Calculations on BaAs2Bi (space group C2/m) with PET-OMAD-S (machine-learned potential) (remark: without LO-TO splitting) yield a maximum zone-center phonon frequency (no LO-TO splitting) of 220 1/cm.